DFT results

| Crystal | Symmetry | Theory | Result |
|---|---|---|---|
| Pd₄La₃Ge₄ | C2/m | rev-vdW-DF2 | N(E) within ~0.4 eV of EF 0.645 states/eV per atom |
| LiNa₃B₄C₄ | P6̄m2 | LAK | formation enthalpy -0.21 eV/atom |